compound & symmetry & case & functional & remark & result \\
\hline
a-SiOₓ (x = 1.5, Si$_{44}$O$_{66}$ model) & - & one HF molecule, at one cell's bottleneck, in a ring of 7 Si and 5 O atoms, centred 2.16 Å from the nearest atom of the undisturbed glass, closest contact H to O 1.61 Å & r²SCAN+rVV10 & not checked against measurements; the glass is a bond-switching model & overall permeation barrier along the optimal minimum-energy path (MEP) through the glass, referenced to the isolated gas species 0.00 eV; overall diffusion barrier along the optimal minimum-energy path (MEP) through the glass, referenced to the lowest-energy site 0.59 eV; ZPE correction to the permeation barrier 0.08 eV \\
non-crystalline In–Ga–Zn oxide with [In]:[Ga]:[Zn] = 1:4:1 & - & H atom (neighbours Ga at 1.70 Å (which has 5 O), Ga at 1.77 Å (5 O); nearest O at 2.20 and 2.30 Å) at an O vacancy with one H 3.7 Å away (charge 0; as H on metal; the missing O was bonded to 3 Ga; the metals nearest to the vacant site are Ga at 1.5 Å, Zn at 2.1 Å, Ga at 2.6 Å, Ga at 3.1 Å and In at 4.0 Å) & LAK on r²SCAN geometries & a learned potential made the glass; this form is never the stable one in HSE06 & site-projected s spin magnetisation (PAW sphere) 0.003 electrons \\
the reaction SiH2Br* → SiH2* + Br* on Si-terminated HfSi(210) (axes b < c < a) & - & - & rev-vdW-DF2 & this method missed its lab check & barrier height from the adsorbed reactant to the transition state 0.35 eV \\
bare Si0.5Ge0.5(100), with buckled dimers (p(2×2)) & - & intact adsorbed CO, coverage 0.82 per nm² & r²SCAN on r²SCAN+rVV10 geometries & one random arrangement of the alloy & change in vacuum level on adsorption (after minus before) -0.06 eV \\
a-InGaO (In:Ga = 1:2) & - & In atom (bonded to 6 O; 3.95 Å from the defect) at interstitial H (charge +1; as a hydroxyl; nearest metals Ga at 2.4 Å, Ga at 2.5 Å, In at 3.0 Å, Ga at 3.2 Å and Ga at 3.3 Å) & LAK on r²SCAN geometries & such values missed their lab check, which had only other elements; a learned potential made the glass; includes a lasting rearrangement of the glass & ¹¹⁵In quadrupole coupling C_Q (eQV_zz/h) 135 MHz \\
2H-MoS2 & P63/mmc & Nb on Mo's site next to O on S's site, 2H polytype, at the measured lattice, charge -1, Cs symmetry, local vibrational mode: the highest of 4 & HSE06 hybrid DFT & - & vibrational frequency in the harmonic approximation 560 cm^-1 \\
amorphous Ga-Zn oxide (Ga:Zn = 1:1) & - & O atom (bonded to 2 Ga and 2 Zn; to 1 Ga and 2 Zn without the defect; 1.99 Å from the defect) at an O vacancy holding two H (charge +2; as one H on metal and a hydroxyl; the missing O was bonded to 2 Ga and 1 Zn; nearest metals Ga at 1.5 Å, Zn at 2.4 Å, Ga at 2.5 Å, Zn at 3.1 Å and Zn at 3.3 Å) & r2SCAN meta-GGA & not checked against measurements; a learned potential made the glass; without the cell's charged background, about 0.2 eV higher per unit of positive charge; with the core hole its sign may differ & O 1s binding energy shift in the initial-state approximation, relative to the O mean in the pristine film 0.54 eV; O 1s binding energy shift in the initial-state approximation, relative to the same atom without the defect 0.85 eV \\
hydroxylated rutile-phase SnO$_{2}$(110) bearing 4.7 terminal and 4.7 bridging OH groups per nm² & - & reaction O-H* + O-SnCl3* → (O)2SnCl2* + HCl (later ligand exchange; following O-H* + SnCl4 → O-SnCl3* + HCl; the grafted Sn is bonded to one O and one OH of the surface), lateral cell area of 1.29 nm² & transition-state theory on HSE06-D3(BJ)//r²SCAN+rVV10 & r2SCAN+rVV10 missed its lab check on barriers; sensitive to the slab's thickness; the products lie above the transition state & log10(k/s⁻¹) at 100 °C -0.1; log10(k/s⁻¹) at 200 °C 2.6; log10(k/s⁻¹) at 300 °C 4.3; log10(k/s⁻¹) at 400 °C 5.6 \\